First-principles data

formula; symmetry; system; functional; remark; γ_surf [J/m2]
CdHgZn2S4 (010) surface; Cm, #8; film thickness 9.9 Å; DFT (PBE); doubtful: it includes the strain energy of another functional's geometry; 0.30
HfPt2Se5Te; Cm; (010) surface, 7.5 Å film; PET-OMat-S (machine-learned potential); -; 0.64
epsilon-Cu3Sn (100) surface; Pmmn, #59; film thickness 4.3 Å; DFT-LDA; doubtful: it includes the strain energy of another functional's geometry; 1.25
Al2PAs (11-20) surface; R3m, #160; film thickness 13.8 Å; PET-OMat-S (machine-learned potential); -; 0.76
HfN (hafnium nitride); P63/mmc, #194; (10-10)-oriented surface, film thickness 8.1 Å; SevenNet-0 (machine-learned potential); -; 1.95
AgGaSeTe; P3m1; (11-20) surface, 7.7 Å film; PET-OMAD-S (machine-learned potential); doubtful: the cells may differ in a second way, such as a distortion that only some of them made, so their differences needn't come from the stated change; -0.20
theta-TaN; P-6m2; (11-20) surface, 10.2 Å film; LDA (VWN); doubtful: it includes the strain energy of another functional's geometry; 3.58
SrScSi4 (100) surface; I-4m2, #119; film thickness 8.4 Å; DFT (PBEsol); -; 0.80